Simulation summary

1. AgCuHgSiSe4 (I-4): DFT-r2SCAN heat of formation -0.33 eV per atom
2. PbSi6C7 (I-4m2): PET-OMAD-S (machine-learned potential) heat of formation 0.06 eV per atom
3. In2Ga4P3Sb3 (P3m1): DFT-r2SCAN heat of formation -0.25 eV per atom
4. In4Sn4BiSb3 (P-43m): DFT-PBEsol heat of formation 0.13 eV per atom
5. Pt5Se6Te4 (P3m1): vdW-DF3-opt2 (remark: doubtful: it includes the strain energy of another functional's geometry) heat of formation -0.34 eV per atom
6. Ga4AlInN4SbP (Cm): DFT-PBEsol heat of formation -0.20 eV per atom
7. In3Ga3SeS2Te3 (P1): r²SCAN+D3(BJ) heat of formation -0.52 eV per atom
8. Ga2AlIn2Sb5 (R3m): AM05 heat of formation -0.09 eV per atom
9. MoPt2Se4Te2 (P-3m1): r²SCAN+rVV10 heat of formation -0.41 eV per atom
10. In2Al3P5 (I-4m2): TPSS (remark: doubtful: it includes the strain energy of another functional's geometry) heat of formation -0.45 eV per atom
11. Na4H4TeS3 (P1): DFT (LDA) (remark: doubtful: it includes the strain energy of another functional's geometry) heat of formation -0.57 eV per atom
12. Sc2AuCu (Fm-3m): SCAN heat of formation -0.76 eV per atom
13. CdAu2Al (P4/mmm): r²SCAN+SOC heat of formation -0.21 eV per atom
14. SrAgIn2 (R3m): DFT-r2SCAN heat of formation -0.37 eV per atom
15. W2Ti3C5 (P-6m2): WC (remark: doubtful: it includes the strain energy of another functional's geometry) heat of formation -0.26 eV per atom
16. Zr3Ru (Immm): RPA@r²SCAN heat of formation -0.30 eV per atom
17. VNbC2 (I41/amd): DFT (LDA) (remark: doubtful: it includes the strain energy of another functional's geometry) heat of formation -0.49 eV per atom
18. SnPbGe2 (Pmc21): DFT-r2SCAN heat of formation 0.15 eV per atom
19. CsRb2Bi (Fm-3m): DFT-HSE06 heat of formation -0.39 eV per atom
20. Mo4RuAlN2 (P-6m2): DFT-HSE06 (remark: doubtful: it includes the strain energy of another functional's geometry) heat of formation -0.09 eV per atom
21. Y2InSn (Amm2): r²SCAN+rVV10 (remark: doubtful: it includes the strain energy of another functional's geometry) heat of formation -0.80 eV per atom
22. Hf3ZrO2S2 (P3m1): LAK (remark: doubtful: it includes the strain energy of another functional's geometry) heat of formation -1.79 eV per atom
23. Ca2Rh2Ag (Immm): DFT-HSE06 heat of formation -0.34 eV per atom
24. NaRbSeO4 (I-4): SevenNet-l3i5 (machine-learned potential) heat of formation -1.36 eV per atom
25. Cr2MoRh6Pt3 (C2/m): BLYP (remark: doubtful: it includes the strain energy of another functional's geometry) heat of formation -0.15 eV per atom
26. BaSiF6 (R-3m): DFT-PBEsol heat of formation -3.58 eV per atom [measured: formation enthalpy -2894 kJ/mol (298 K)]
27. AgGa2AsTe2 (I-4m2): DFT (LDA) (remark: doubtful: it includes the strain energy of another functional's geometry) heat of formation -0.20 eV per atom
28. K2SnZn2Te4 (C2/m): PET-MAD-S 1.6 (machine-learned potential) heat of formation -0.77 eV per atom
29. PtPdAgIn (Pmmm): MACE-MPA-0 (machine-learned potential) heat of formation -0.34 eV per atom
30. CsAgH2I4 (I422): PET-MAD-S 1.6 (machine-learned potential) heat of formation -0.49 eV per atom
31. Pb3SrNb2O9 (P-3m1): DFT-PBEsol heat of formation -2.13 eV per atom
32. MgPbF6 (R-3): DFT-HSE06 (remark: doubtful: it includes the strain energy of another functional's geometry) heat of formation -2.61 eV per atom